DFT results

monoclinic TaVO5 in P21/m, no. 11, ε_biax = +1.2% in the (001) plane; PBE+D3(BJ); elastic strain energy 2.622 meV atom⁻¹; avg. in-plane stress (+ = tension) 3.061 GPa
monoclinic Ga3B3N5As in Cm, no. 8, uniaxially strained by +1.6% along [100]; PBE; elastic strain energy 1.121 meV atom⁻¹; uniaxial stress (tension positive) 1.921 GPa
orthorhombic Ag11CuSn4 in Pmm2, no. 25, ε_biax = +2.4% in the (001) plane; PBE (remark: doubtful); elastic strain energy 6.355 meV atom⁻¹
monoclinic PdPtGeSi in Pm, no. 6, ε_biax = -4.5% in the (100) plane; PW91 (remark: doubtful: it includes the strain energy of another functional's geometry); elastic strain energy 47.55 meV atom⁻¹
GeSi3 in P-4m2, +1.2% biaxial strain in the (100) plane; Tersoff (force field); elastic strain energy 3.526 meV atom⁻¹; avg. in-plane stress (+ = tension) 2.241 GPa
monoclinic NaHSeO4 in P21/c, no. 14, uniaxially strained by -1.2% along [001]; r2SCAN; elastic strain energy 0.327 meV atom⁻¹; uniaxial stress (tension positive) -0.481 GPa
trigonal GeY2Sb2Te7 in P3m1, no. 156, ε_biax = +3% in the (0001) plane; rev-vdW-DF2; elastic strain energy 11.91 meV atom⁻¹; avg. in-plane stress (+ = tension) 1.923 GPa
trigonal Ta2TiC3 in P-3m1, no. 164, ε_biax = -1.5% in the (11-20) plane; SevenNet-l3i5 (machine-learned potential); elastic strain energy 8.591 meV atom⁻¹; avg. in-plane stress (+ = tension) -8.551 GPa
hexagonal BAs in P63/mmc, no. 194, ε_biax = -0.5% in the (0001) plane; LDA; elastic strain energy 1.405 meV atom⁻¹; avg. in-plane stress (+ = tension) -2.491 GPa
rhombohedral InFe3O6 in R3, no. 146, ε_biax = +1% in the (0001) plane; SevenNet-l3i5 (machine-learned potential); elastic strain energy 2.201 meV atom⁻¹; avg. in-plane stress (+ = tension) 3.127 GPa
monoclinic Hf2Nb2CN3 in Pm, no. 6, ε_biax = +0.75% in the (001) plane; PET-OMat-S (machine-learned potential); elastic strain energy 1.919 meV atom⁻¹; avg. in-plane stress (+ = tension) 3.573 GPa
Co2NiSi6 in P-3m1, -1.5% biaxial strain in the (0001) plane; GFN1-xTB (tight binding); elastic strain energy 4.562 meV atom⁻¹; avg. in-plane stress (+ = tension) -3.677 GPa
orthorhombic SnGe in Imm2, no. 44, ε_biax = -1.2% in the (100) plane; PBEsol; elastic strain energy 2.611 meV atom⁻¹; avg. in-plane stress (+ = tension) -1.146 GPa
2H-LiNbS2, uniaxially strained by -3.6% along [11-20]; PBE; elastic strain energy 12.13 meV atom⁻¹; uniaxial stress (tension positive) -6.848 GPa
tetragonal Ba2ZrTiO6 in P4/mmm, no. 123, uniaxially strained by -0.8% along [110]; SevenNet-l3i5 (machine-learned potential); elastic strain energy 0.668 meV atom⁻¹; uniaxial stress (tension positive) -1.871 GPa
tetragonal Fe2CoNi in P4/mmm, no. 123, ε_biax = +1% in the (001) plane; MEAM (force field); elastic strain energy 1.446 meV atom⁻¹; avg. in-plane stress (+ = tension) 1.937 GPa
trigonal C2Si in P3m1, no. 156, ε_biax = -1.2% in the (0001) plane; PBE; elastic strain energy 5.062 meV atom⁻¹; avg. in-plane stress (+ = tension) -7.564 GPa
3C-GaP, ε_biax = -3% in the (001) plane; r2SCAN+D4; elastic strain energy 18.01 meV atom⁻¹; avg. in-plane stress (+ = tension) -5.071 GPa
AlVC2 in P3m1, +2% biaxial strain in the (0001) plane; PBEsol (remark: doubtful); elastic strain energy 11.71 meV atom⁻¹
lonsdaleite (C) in P63/mmc, +0.8% biaxial strain in the (0001) plane; r2SCAN; elastic strain energy 2.833 meV atom⁻¹; avg. in-plane stress (+ = tension) 10.34 GPa
Sn3GeO8 in I-42m, -2.4% biaxial strain in the (001) plane; rigid-ion Morse (force field); elastic strain energy 22.12 meV atom⁻¹; avg. in-plane stress (+ = tension) -13.48 GPa
forsterite (Mg2SiO4) in Pnma, +1.5% uniaxial strain along [100]; PET-MAD-S 1.6 (machine-learned potential); elastic strain energy 1.212 meV atom⁻¹; uniaxial stress (tension positive) 2.483 GPa
orthorhombic Ca2Si, uniaxially strained by -3% along [010], zero transverse strain; SevenNet-0+D3(BJ) (machine-learned potential); elastic strain energy 5.541 meV atom⁻¹; uniaxial stress (tension positive) -2.297 GPa
thortveitite-type Mg2As2O7 in C2/m, no. 12, +2% (001) biaxial strain, out-of-plane dimension fixed; PBEsol; elastic strain energy 6.248 meV atom⁻¹; avg. in-plane stress (+ = tension) 3.954 GPa
tetragonal CdHgSe2 in P-4m2, no. 115, ε_biax = -0.5% in the (001) plane; PBE+D3(BJ); elastic strain energy 0.153 meV atom⁻¹; avg. in-plane stress (+ = tension) -0.171 GPa
trigonal In6PAs5 in P3m1, no. 156, ε_biax = +1.2% in the (0001) plane; r2SCAN+D3(BJ)-ATM; elastic strain energy 3.101 meV atom⁻¹; avg. in-plane stress (+ = tension) 1.460 GPa
orthorhombic HfZrO4 in Cmmm, no. 65, [100]–[010] shear strain: +2.25%; PBE; elastic strain energy 0.826 meV atom⁻¹; σ_shear 0.889 GPa
tetragonal SnSiGe2 in P-4m2, no. 115, ε_biax = +0.75% in the (100) plane; GFN1-xTB (tight binding); elastic strain energy 1.083 meV atom⁻¹; avg. in-plane stress (+ = tension) 0.877 GPa
rhombohedral Ge3Si in R3m, no. 160, ε_biax = -2.4% in the (11-20) plane; PBE; elastic strain energy 13.68 meV atom⁻¹; avg. in-plane stress (+ = tension) -4.096 GPa
monoclinic ZrPtS4 in P2/m, no. 10, ε_biax = -3% in the (100) plane; PET-OMAD-S+D3(BJ) (machine-learned potential); elastic strain energy 14.55 meV atom⁻¹; avg. in-plane stress (+ = tension) -4.389 GPa
rhombohedral PbSb2Te4 in R-3m, no. 166, ε_biax = +4.5% in the (0001) plane; r2SCAN+rVV10; elastic strain energy 26.54 meV atom⁻¹; avg. in-plane stress (+ = tension) 2.717 GPa
orthorhombic Sn2GeSiO8 in Pmmm, no. 47, [010]–[100] shear strain: +4.5%; MACE-MPA-0 (machine-learned potential); elastic strain energy 9.168 meV atom⁻¹; σ_shear 6.041 GPa